Calculated properties

cubic diamond (C), O on a lattice site neighboring O on a lattice site, charge +1, spin 1/2, about Cs symmetry, nucleus: C with 3 C at 1.47 to 1.49 Å, with the most spin by PBEsol on HSE06 geometries → isotropic ¹³C hyperfine coupling constant 122 MHz, dipolar ¹³C hyperfine coupling constant T (A∥ = a_iso + 2T) 66.2 MHz, spin density integrated over the atom's Voronoi cell 0.557 electrons